O8TaTiV2 (Cm) / HSE / net magnetization: 0.25 μB/atom